Calculated properties

ωB97X-D3(BJ) gives gaseous SiF3Cl⁻ (doublet, anion of: chlorotrifluorosilane) a largest F–Si–F bond angle of 104 degrees.